Simulation summary

HSE06 predicts that Cs3KAg2Sb2 in Pm has a formation energy per atom of -0.45 eV/atom. r2SCAN+SOC predicts that Li3AcAs2 in P-3m1 has a formation energy per atom of -1.16 eV/atom. HSE06 gives KNa2P in Pmmn a formation energy per atom of -0.32 eV/atom. MACE-MPA-0 (machine-learned potential) gives Ga4Al3SbAs6 in R3m a formation energy per atom of -0.35 eV/atom. SCAN+rVV10 predicts that Au2AgPd7Sn2 in Cm (remark: doubtful: it includes the strain energy of another functional's geometry) has a formation energy per atom of -0.27 eV/atom. MACE-MPA-0 (machine-learned potential) predicts that MnFePtNi in P4mm (remark: not the ground state) has a formation energy per atom of -0.11 eV/atom. HSE06 predicts that TaTiPtAl3 in P-3m1 (P-3m1 order with 62% unlike pairs) (remark: doubtful: it includes the strain energy of another functional's geometry) has a formation energy per atom of -0.74 eV/atom. PBEsol gives CaBi2TiO6 in R3 a formation energy per atom of -2.24 eV/atom. HSE06 gives CaAgBi in P6_3mc a formation energy per atom of -0.65 eV/atom. r2SCAN predicts that In4AlNSb4 in R3m has a formation energy per atom of 0.09 eV/atom. mBEEF gives ZrBi in P2_13 a formation energy per atom of -0.50 eV/atom. PBEsol predicts that ZrPt5Ag2 in I4/mmm has a formation energy per atom of -0.51 eV/atom. PBEsol predicts that KCdFBrCl in Cm has a formation energy per atom of -1.77 eV/atom. PET-OMat-S (machine-learned potential) predicts that Zr3Sn in I-4 has a formation energy per atom of -0.33 eV/atom. PET-OMat-S (machine-learned potential) predicts that Ir3Au in R-3m has a formation energy per atom of 0.17 eV/atom. MACE-MPA-0 (machine-learned potential) gives Ti5Ni4Al in P4/mmm a formation energy per atom of -0.36 eV/atom. LAK gives Ga2AlAsSe3 in Cm (remark: doubtful: it includes the strain energy of another functional's geometry) a formation energy per atom of -0.71 eV/atom. r2SCAN+D3(BJ) gives AuPO2 in Pm a formation energy per atom of -1.24 eV/atom. PBEsol gives MgPd5Al2 in I4/mmm a formation energy per atom of -0.79 eV/atom. PBEsol predicts that Ag6HgGa in P4/mmm has a formation energy per atom of -0.02 eV/atom. PBEsol gives K2AgCoCl6 in P-3m1 a formation energy per atom of -1.15 eV/atom. HSE06 gives NbRh4Al5 in P4/mmm (remark: doubtful: it includes the strain energy of another functional's geometry) a formation energy per atom of -1.17 eV/atom. r2SCAN gives NiCu4Ag2In2 in C2/m a formation energy per atom of 0.04 eV/atom. MACE-MPA-0 (machine-learned potential) gives LaY5IrSe2 in Amm2 a formation energy per atom of -0.91 eV/atom.